Relaxed structures from a DFT study of interstitial As at the 30° Shockley partial in Si (Fd-3m)

They can include metastable forms and reference structures, such as a clean host or a free molecule. Learned potentials proposed many of the starting structures, and made any amorphous part.

The defect in the dipole's cell (AsSi576, charge -1), relaxed in r2SCAN:
577
Lattice="20.5541 -18.8822 0.9265 19.5229 18.8822 -0.7957 0 0 15.3992" pbc="T T T"
Si 11.987 6.654 -0.26
Si 11.992 9.032 -0.306
Si 27.574 9.802 -0.283
Si 25.387 6.661 -0.174
Si 25.364 9.01 -0.186
Si 14.231 9.818 -0.197
Si 14.253 12.186 -0.182
Si 16.549 3.536 -0.074
Si 23.225 3.526 -0.056
Si 16.498 5.893 -0.144
Si 23.173 5.878 -0.117
Si 18.724 6.669 -0.116
Si 18.705 9.025 -0.136
Si 20.93 9.805 -0.133
Si 20.94 12.162 -0.109
Si 23.16 12.946 -0.136
Si 16.499 12.957 -0.117
Si 16.559 15.316 -0.053
Si 23.2 15.303 -0.073
Si 21.014 2.739 -0.03
Si 18.806 16.106 -0.023
Si 12.38 -0.412 0.146
Si 18.891 -0.399 0.106
Si 14.549 0.391 0.078
Si 21.089 0.385 0.098
Si 19.037 -2.752 0.194
Si 12.421 -2.781 0.268
Si 25.744 -2.754 0.278
Si 28.084 -6.66 0.42
Si 10.288 -6.042 0.431
Si 10.284 -3.733 0.434
Si 8.051 -6.743 0.544
Si 30.322 -5.837 0.524
Si 30.324 -3.448 0.468
Si 5.882 -2.772 0.664
Si 32.601 -2.713 0.819
Si 5.971 -0.392 0.835
Si 3.814 0.411 0.92
Si 39.571 -0.409 1.056
Si 37.381 0.396 1.1
Si 4.077 2.766 1.157
Si 6.342 3.532 1.243
Si 32.823 -0.37 1.268
Si 6.383 5.897 1.323
Si 33.12 3.607 1.427
Si 33.133 5.945 1.473
Si 8.63 6.653 1.526
Si 28.695 6.723 1.605
Si 28.684 9.058 1.629
Si 10.877 9.848 1.592
Si 9.191 -0.626 1.715
Si 10.953 2.695 1.687
Si 30.911 2.869 1.653
Si 13.136 5.884 1.692
Si 26.501 5.895 1.746
Si 15.356 9.035 1.741
Si 24.254 9.796 1.748
Si 13.175 3.52 1.772
Si 26.547 3.543 1.809
Si 19.841 5.883 1.819
Si 15.367 6.673 1.766
Si 22.059 6.663 1.807
Si 22.037 9.016 1.79
Si 17.59 9.81 1.786
Si 24.254 12.145 1.772
Si 17.609 12.168 1.808
Si 19.841 12.951 1.825
Si 17.677 2.747 1.876
Si 24.347 2.744 1.873
Si 19.895 3.528 1.884
Si 19.898 15.307 1.89
Si 22.125 16.104 1.875
Si 22.252 -0.401 2.01
Si 28.826 -0.373 2.005
Si 11.248 0.368 2.042
Si 17.787 0.394 2.025
Si 24.453 0.389 1.989
Si 17.975 -16.116 2.085
Si 20.199 -15.319 2.071
Si 20.244 -12.962 2.147
Si 20.169 -3.536 2.127
Si 15.719 -2.753 2.137
Si 22.385 -2.754 2.139
Si 15.587 -0.399 2.055
Si 15.822 -12.159 2.198
Si 22.473 -12.177 2.168
Si 15.82 -9.81 2.227
Si 22.487 -9.818 2.201
Si 18.035 -9.027 2.194
Si 18.011 -6.674 2.185
Si 24.706 -6.676 2.236
Si 13.566 -5.907 2.244
Si 20.227 -5.891 2.18
Si 13.523 -3.554 2.196
Si 26.898 -3.523 2.243
Si 11.385 -9.067 2.345
Si 24.719 -9.038 2.253
Si 26.938 -5.887 2.319
Si 9.171 -2.887 2.325
Si 29.125 -2.703 2.328
Si 30.901 0.614 2.288
Si 29.202 -9.846 2.414
Si 11.372 -6.729 2.369
Si 31.449 -6.652 2.482
Si 6.942 -5.959 2.487
Si 6.963 -3.62 2.538
Si 33.7 -5.897 2.663
Si 33.745 -3.532 2.73
Si 7.263 0.365 2.694
Si 36.019 -2.772 2.808
Si 2.764 -0.41 2.836
Si 0.59 0.4 2.874
Si 36.306 -0.416 3.015
Si 34.134 0.383 3.11
Si 7.484 2.706 3.152
Si 34.208 2.763 3.298
Si 32.029 6.717 3.418
Si 9.752 3.436 3.542
Si 29.8 3.716 3.543
Si 9.756 5.828 3.485
Si 29.788 6.026 3.534
Si 11.992 9.04 3.547
Si 11.989 6.657 3.589
Si 27.572 9.828 3.572
Si 14.317 2.74 3.739
Si 27.658 2.768 3.734
Si 16.493 5.889 3.709
Si 23.179 5.883 3.732
Si 18.721 6.669 3.737
Si 25.388 6.676 3.677
Si 18.705 9.027 3.716
Si 25.365 9.026 3.665
Si 14.232 9.82 3.655
Si 20.931 9.808 3.719
Si 14.253 12.189 3.676
Si 20.945 12.165 3.742
Si 23.169 12.949 3.715
Si 16.5 12.953 3.735
Si 21.026 2.743 3.819
Si 16.542 3.531 3.78
Si 23.236 3.529 3.797
Si 16.563 15.31 3.803
Si 23.22 15.307 3.776
Si 18.805 16.105 3.826
Si 18.945 -0.394 3.938
Si 21.147 0.389 3.928
Si 27.699 0.402 3.901
Si 21.299 -16.113 3.982
Si 16.894 -15.315 4.033
Si 23.535 -15.317 4.015
Si 19.048 -2.748 4.04
Si 25.522 -0.394 3.954
Si 14.433 0.389 3.961
Si 16.922 -12.958 4.103
Si 23.585 -12.958 4.094
Si 19.141 -12.171 4.081
Si 19.146 -9.814 4.114
Si 21.369 -9.031 4.123
Si 21.348 -6.675 4.113
Si 16.898 -5.891 4.11
Si 23.574 -5.895 4.146
Si 16.842 -3.539 4.06
Si 23.52 -3.538 4.084
Si 12.413 -2.773 4.126
Si 25.74 -2.742 4.131
Si 12.223 -0.427 4.053
Si 25.825 -12.182 4.165
Si 12.507 -9.834 4.24
Si 25.847 -9.815 4.191
Si 14.711 -9.028 4.162
Si 14.689 -6.68 4.156
Si 28.086 -9.031 4.312
Si 28.093 -6.65 4.272
Si 10.242 -5.913 4.29
Si 10.224 -3.553 4.3
Si 30.347 -3.435 4.315
Si 8.04 -6.714 4.4
Si 30.332 -5.826 4.37
Si 5.924 -2.796 4.509
Si 6.143 -0.433 4.635
Si 32.642 -2.725 4.657
Si 3.938 0.39 4.74
Si 30.953 0.614 4.759
Si 39.58 -0.413 4.906
Si 37.418 0.4 4.94
Si 33.025 -0.395 5.02
Si 4.093 2.755 4.999
Si 6.354 3.521 5.077
Si 33.148 3.613 5.247
Si 6.39 5.89 5.164
Si 33.145 5.951 5.317
Si 30.941 2.881 5.381
Si 8.634 6.652 5.371
Si 10.874 9.859 5.444
Si 13.127 5.875 5.544
Si 28.68 6.759 5.473
Si 28.678 9.085 5.488
Si 10.925 2.683 5.552
Si 13.159 3.507 5.626
Si 26.497 5.902 5.598
Si 15.36 6.668 5.618
Si 15.353 9.033 5.593
Si 22.036 9.016 5.641
Si 17.588 9.81 5.638
Si 24.252 9.796 5.603
Si 24.249 12.144 5.63
Si 17.683 2.748 5.722
Si 24.351 2.744 5.731
Si 19.899 3.529 5.731
Si 26.552 3.548 5.662
Si 19.843 5.884 5.668
Si 22.061 6.663 5.657
Si 17.609 12.17 5.662
Si 19.841 12.953 5.676
Si 19.899 15.311 5.74
Si 22.128 16.107 5.721
Si 28.993 -0.334 5.76
Si 17.821 0.395 5.842
Si 17.991 -16.114 5.931
Si 20.209 -15.313 5.92
Si 15.627 -0.398 5.858
Si 22.242 -0.4 5.881
Si 24.44 0.389 5.876
Si 20.249 -12.956 5.996
Si 15.831 -12.152 6.042
Si 22.476 -12.168 6.019
Si 18.039 -9.023 6.044
Si 18.011 -6.671 6.037
Si 20.226 -5.89 6.03
Si 13.531 -3.554 6.044
Si 20.169 -3.535 5.977
Si 15.727 -2.752 5.978
Si 22.383 -2.754 5.989
Si 11.09 0.35 5.993
Si 15.824 -9.804 6.076
Si 22.491 -9.809 6.051
Si 24.724 -9.028 6.104
Si 24.716 -6.664 6.086
Si 13.574 -5.906 6.085
Si 26.915 -3.498 6.089
Si 11.387 -9.063 6.168
Si 11.377 -6.729 6.169
Si 26.95 -5.867 6.168
Si 29.15 -2.671 6.163
Si 29.203 -9.846 6.263
Si 31.443 -6.635 6.341
Si 9.144 -2.875 6.307
Si 6.935 -5.96 6.355
Si 6.944 -3.623 6.425
Si 33.697 -5.885 6.519
Si 33.738 -3.517 6.605
Si 36.018 -2.769 6.657
Si 2.79 -0.405 6.654
Si 0.598 0.398 6.713
Si 7.099 0.394 6.65
Si 36.349 -0.419 6.835
Si 34.212 0.412 6.91
Si 9.146 -0.623 6.965
Si 7.453 2.725 7.023
Si 34.228 2.774 7.124
Si 29.842 3.655 7.344
Si 9.748 5.834 7.339
Si 32.034 6.729 7.26
Si 9.735 3.446 7.399
Si 29.809 5.983 7.352
Si 11.984 6.659 7.439
Si 11.989 9.04 7.394
Si 27.567 9.82 7.436
Si 25.384 6.666 7.532
Si 25.362 9.015 7.519
Si 14.23 9.823 7.505
Si 14.25 12.192 7.526
Si 14.331 2.74 7.584
Si 27.684 2.781 7.581
Si 16.55 3.536 7.626
Si 23.229 3.527 7.646
Si 16.498 5.893 7.558
Si 23.173 5.88 7.585
Si 18.724 6.67 7.586
Si 18.705 9.027 7.567
Si 20.93 9.807 7.57
Si 20.939 12.164 7.596
Si 23.159 12.948 7.569
Si 16.497 12.961 7.588
Si 23.197 15.304 7.632
Si 27.845 0.43 7.708
Si 21.019 2.74 7.669
Si 16.558 15.321 7.657
Si 18.804 16.109 7.68
Si 21.3 -16.115 7.831
Si 12.379 -0.411 7.846
Si 18.91 -0.396 7.797
Si 25.628 -0.387 7.783
Si 14.549 0.391 7.778
Si 21.114 0.386 7.785
Si 16.904 -15.304 7.873
Si 23.539 -15.324 7.858
Si 23.586 -12.964 7.939
Si 16.93 -12.95 7.948
Si 19.146 -12.167 7.93
Si 16.838 -3.535 7.912
Si 23.527 -3.534 7.929
Si 19.044 -2.749 7.891
Si 25.828 -12.191 8.009
Si 19.15 -9.811 7.963
Si 25.847 -9.821 8.039
Si 14.71 -9.027 8.011
Si 21.371 -9.03 7.973
Si 14.682 -6.679 8.008
Si 21.352 -6.673 7.96
Si 16.892 -5.888 7.961
Si 23.576 -5.894 7.994
Si 12.421 -2.779 7.969
Si 25.749 -2.746 7.979
Si 12.498 -9.812 8.087
Si 28.087 -6.647 8.125
Si 10.287 -6.038 8.134
Si 10.284 -3.729 8.136
Si 28.086 -9.03 8.158
Si 30.321 -5.794 8.229
Si 30.32 -3.389 8.175
Si 8.047 -6.731 8.255
Si 5.88 -2.773 8.37
As 31.056 0.705 8.404
Si 32.607 -2.651 8.513
Si 5.96 -0.392 8.547
Si 3.798 0.41 8.637
Si 39.567 -0.405 8.769
Si 33.1 -0.335 8.806
Si 37.377 0.396 8.811
Si 4.071 2.764 8.861
Si 6.338 3.531 8.944
Si 6.38 5.896 9.023
Si 33.183 3.624 9.086
Si 30.988 2.915 9.215
Si 33.157 5.956 9.158
Si 8.628 6.653 9.225
Si 28.699 6.713 9.31
Si 28.687 9.05 9.336
Si 10.872 9.857 9.289
Si 9.19 -0.626 9.419
Si 10.952 2.696 9.386
Si 13.135 5.885 9.389
Si 26.505 5.886 9.447
Si 15.353 9.038 9.442
Si 13.174 3.521 9.47
Si 26.552 3.531 9.509
Si 19.841 5.881 9.52
Si 15.366 6.675 9.467
Si 22.06 6.662 9.509
Si 22.037 9.015 9.492
Si 17.588 9.814 9.488
Si 24.254 9.796 9.453
Si 24.254 12.145 9.475
Si 17.604 12.174 9.514
Si 19.836 12.955 9.529
Si 17.678 2.746 9.574
Si 24.349 2.739 9.574
Si 19.896 3.526 9.582
Si 19.89 15.312 9.597
Si 22.117 16.106 9.581
Si 22.261 -0.401 9.707
Si 11.247 0.369 9.742
Si 17.796 0.392 9.718
Si 24.463 0.385 9.687
Si 17.974 -16.116 9.781
Si 20.197 -15.324 9.771
Si 20.239 -12.969 9.847
Si 20.174 -3.535 9.825
Si 15.722 -2.754 9.835
Si 22.39 -2.755 9.836
Si 28.545 -0.505 9.787
Si 15.593 -0.399 9.751
Si 22.466 -12.19 9.868
Si 15.84 -12.146 9.888
Si 15.828 -9.802 9.923
Si 22.474 -9.836 9.9
Si 18.042 -9.021 9.892
Si 18.014 -6.67 9.883
Si 24.677 -6.715 9.936
Si 13.568 -5.908 9.943
Si 20.23 -5.889 9.878
Si 13.525 -3.554 9.895
Si 26.849 -3.603 9.935
Si 11.387 -9.07 10.044
Si 24.701 -9.066 9.952
Si 26.897 -5.947 10.025
Si 9.171 -2.887 10.028
Si 29.046 -2.771 10.033
Si 29.2 -9.846 10.112
Si 11.374 -6.732 10.069
Si 31.437 -6.64 10.185
Si 6.942 -5.959 10.199
Si 6.963 -3.62 10.244
Si 33.686 -5.873 10.362
Si 33.723 -3.501 10.428
Si 7.263 0.366 10.396
Si 35.999 -2.759 10.513
Si 30.746 -0.401 10.506
Si 2.732 -0.408 10.556
Si 0.545 0.398 10.607
Si 36.248 -0.4 10.723
Si 34.07 0.419 10.836
Si 7.483 2.707 10.852
Si 34.2 2.786 10.999
Si 32.03 6.688 11.106
Si 9.751 3.437 11.242
Si 29.827 3.573 11.195
Si 9.754 5.829 11.184
Si 29.809 5.918 11.197
Si 11.989 9.04 11.241
Si 11.988 6.658 11.286
Si 27.581 9.807 11.283
Si 14.318 2.739 11.437
Si 27.652 2.718 11.429
Si 16.493 5.888 11.408
Si 23.181 5.878 11.432
Si 18.72 6.667 11.435
Si 25.393 6.667 11.378
Si 18.704 9.025 11.415
Si 25.368 9.017 11.366
Si 14.226 9.83 11.352
Si 20.93 9.807 11.418
Si 14.242 12.203 11.372
Si 20.944 12.165 11.442
Si 23.168 12.949 11.415
Si 16.489 12.965 11.438
Si 21.023 2.739 11.517
Si 16.543 3.53 11.478
Si 23.233 3.523 11.494
Si 16.543 15.326 11.51
Si 23.219 15.307 11.476
Si 18.787 16.109 11.534
Si 18.944 -0.397 11.636
Si 21.145 0.385 11.625
Si 21.283 -16.116 11.691
Si 16.89 -15.312 11.732
Si 23.523 -15.324 11.72
Si 19.049 -2.752 11.739
Si 25.446 -0.421 11.69
Si 14.437 0.388 11.657
Si 27.6 0.364 11.685
Si 16.919 -12.957 11.802
Si 23.576 -12.966 11.796
Si 19.137 -12.174 11.781
Si 19.142 -9.818 11.815
Si 21.364 -9.039 11.823
Si 21.339 -6.683 11.814
Si 16.897 -5.896 11.809
Si 23.561 -5.91 11.846
Si 23.508 -3.554 11.788
Si 16.842 -3.543 11.76
Si 12.415 -2.776 11.826
Si 25.723 -2.769 11.825
Si 12.227 -0.429 11.751
Si 25.817 -12.193 11.866
Si 12.504 -9.857 11.935
Si 25.837 -9.829 11.891
Si 14.708 -9.04 11.859
Si 14.688 -6.689 11.856
Si 28.076 -9.05 12.013
Si 28.075 -6.679 11.971
Si 10.245 -5.92 11.991
Si 10.226 -3.559 11.999
Si 30.307 -3.461 11.998
Si 8.046 -6.73 12.106
Si 30.308 -5.848 12.082
Si 5.922 -2.794 12.211
Si 32.576 -2.697 12.332
Si 6.142 -0.431 12.334
Si 3.937 0.39 12.44
Si 39.494 -0.405 12.64
Si 30.854 0.597 12.637
Si 37.298 0.398 12.697
Si 4.09 2.754 12.7
Si 32.941 -0.385 12.756
Si 6.352 3.52 12.778
Si 6.388 5.887 12.865
Si 33.136 3.612 12.956
Si 33.138 5.946 13.02
Si 30.933 2.87 13.104
Si 8.633 6.646 13.073
Si 10.874 9.843 13.144
Si 13.127 5.875 13.241
Si 28.714 6.668 13.166
Si 28.695 9.017 13.183
Si 10.926 2.683 13.25
Si 13.16 3.506 13.324
Si 26.545 3.526 13.348
Si 26.503 5.879 13.295
Si 15.36 6.669 13.315
Si 15.351 9.034 13.287
Si 22.037 9.013 13.338
Si 17.587 9.81 13.334
Si 24.253 9.792 13.3
Si 24.251 12.141 13.327
Si 17.681 2.746 13.421
Si 24.34 2.732 13.429
Si 19.897 3.527 13.429
Si 19.843 5.881 13.366
Si 22.061 6.661 13.354
Si 17.607 12.17 13.356
Si 19.839 12.953 13.373
Si 19.897 15.311 13.436
Si 22.126 16.107 13.419
Si 28.916 -0.388 13.527
Si 17.819 0.393 13.54
Si 17.958 -16.115 13.645
Si 20.186 -15.319 13.629
Si 15.625 -0.401 13.557
Si 22.2 -0.409 13.598
Si 24.383 0.378 13.595
Si 20.236 -12.962 13.7
Si 15.825 -12.158 13.743
Si 22.465 -12.177 13.721
Si 18.034 -9.028 13.745
Si 18.006 -6.677 13.739
Si 20.22 -5.896 13.732
Si 13.53 -3.561 13.743
Si 20.162 -3.542 13.681
Si 15.726 -2.756 13.677
Si 22.374 -2.762 13.692
Si 11.096 0.35 13.69
Si 15.82 -9.81 13.777
Si 22.483 -9.818 13.752
Si 24.715 -9.04 13.804
Si 24.703 -6.679 13.786
Si 13.572 -5.915 13.785
Si 26.895 -3.528 13.787
Si 11.387 -9.083 13.864
Si 11.377 -6.744 13.868
Si 26.935 -5.892 13.865
Si 29.13 -2.72 13.87
Si 29.201 -9.855 13.963
Si 31.441 -6.66 14.034
Si 9.147 -2.876 14.004
Si 6.937 -5.962 14.051
Si 6.947 -3.625 14.121
Si 33.683 -5.883 14.221
Si 33.711 -3.511 14.272
Si 2.784 -0.405 14.346
Si 7.109 0.395 14.343
Si 35.985 -2.762 14.369
Si 0.59 0.398 14.405
Si 36.172 -0.399 14.62
Si 9.152 -0.624 14.659
Si 33.97 0.424 14.738
Si 7.457 2.725 14.721
Si 34.171 2.784 14.863
Si 9.749 5.832 15.039
Si 32.025 6.712 14.967
Si 9.738 3.444 15.098
Si 29.841 3.554 15.093
Si 29.821 5.907 15.085
Si 14.331 2.74 15.284
Si 27.653 2.758 15.28
Si 27.792 0.409 15.426
Si 21.296 -16.116 15.531
Si 25.59 -0.403 15.486
Si 16.869 -15.314 15.592
Si 23.536 -15.324 15.558
Si 23.584 -12.964 15.639
Si 19.133 -12.173 15.633
Si 16.832 -3.54 15.613
Si 23.519 -3.54 15.634
Si 16.912 -12.959 15.656
Si 25.826 -12.193 15.71
Si 19.143 -9.817 15.665
Si 25.845 -9.824 15.739
Si 14.703 -9.037 15.713
Si 21.367 -9.034 15.674
Si 14.677 -6.687 15.71
Si 21.348 -6.677 15.663
Si 16.886 -5.894 15.662
Si 23.573 -5.897 15.695
Si 12.49 -9.825 15.791
Si 28.083 -9.04 15.86
